{"formula": "O-covered Mo(110) (0.50 ML, threefold sites, 2×1)", "case": "surface Mo atom (bonded to 2 O and 10 Mo, and to N of the adsorbate; 1.0 Å below the adsorbate-free surface's top heavy atom) beside the adsorbed product of the step SiMe3(NMe2) → SiMe3* + NMe2*, adsorbed at a surface density of 0.89 × 10¹⁴ per cm²", "xc": "PBEsol ΔSCF on r2SCAN+rVV10 geometries", "remark": "its lab check passed, but had no case like this; the product may have lower forms", "Mo 3d5/2 binding energy (referenced to the Fermi level, calibrated to one measured line) [eV]": 228.26, "Mo 3d5/2 core-level shift with respect to the substrate line [eV]": 0.36}